First-principles data

La5P4As, slab cut parallel to the (001) plane, about 11 Å thick ({110} on the underlying cubic axes), with Ce for the outermost La / r2SCAN / DOS within ~0.2 eV of EF 0.333 states/eV per atom / spin polarization near the Fermi level 38.05 % / max. atomic spin moment ms 0.996 μ_B
Ti2VSi2 (P4/mbm), (100) surface, 6.4 Å film / PBEsol+SOC / DOS within ~0.2 eV of EF 0.925 states/eV per atom / max. atomic spin moment ms 1.097 μ_B / maximum absolute site-resolved orbital moment m_orb 0.024 μ_B
hcp barium / LDA / DOS within ~0.2 eV of EF 1.422 states/eV per atom / mean Fermi speed 3.002 10⁵ m/s
Sn2Ni3CuSb (Cm), (010) face, 8.0 Å film / PBEsol / DOS within ~0.2 eV of EF 0.669 states/eV per atom
CuRhScSi2 (I-4m2) / PBEsol / DOS within ~0.2 eV of EF 0.637 states/eV per atom / G_VRH 55.35 GPa / Young's modulus E in the Hill approximation 148.1 GPa / C11 196.6 GPa / C12 101.1 GPa / C13 139.4 GPa
NiIr2Sc3 (P4/mmm), (101) face, 12.0 Å film / PBEsol / DOS within ~0.2 eV of EF 0.472 states/eV per atom
Ga6VTi5 (Immm), (001) face, 17.5 Å film / r2SCAN / DOS within ~0.2 eV of EF 0.649 states/eV per atom
Al2Ga3Y (P-3m1) / r²SCAN+SOC / DOS within ~0.2 eV of EF 0.195 states/eV per atom
InPt2Sr2 (C2/c), (100) face, 9.9 Å film / AM05 / DOS within ~0.2 eV of EF 0.511 states/eV per atom
NbHf3CN2 (Imm2), (010) face, 6.8 Å film / HSE06 / DOS within ~0.2 eV of EF 0.252 states/eV per atom
RuLiO3 (R-3c), (11-20) face, 7.6 Å film / r2SCAN / DOS within ~0.2 eV of EF 0.475 states/eV per atom
PtGeSb (P21/c), (010) face, 6.4 Å film / SG4 / DOS within ~0.2 eV of EF 0.169 states/eV per atom
MoPd4 (R-3m) / r2SCAN / DOS within ~0.2 eV of EF 1.142 states/eV per atom
TiWTa2C4 (I-4m2), (100) face, 4.4 Å film / PBEsol (remark: doubtful) / DOS within ~0.2 eV of EF 0.355 states/eV per atom
Y3PS2 (P-3m1) / OFR2 / DOS within ~0.2 eV of EF 0.378 states/eV per atom
AgPt2Ru3 (Cm), (010) face, 5.4 Å film / HSE06 / DOS within ~0.2 eV of EF 0.595 states/eV per atom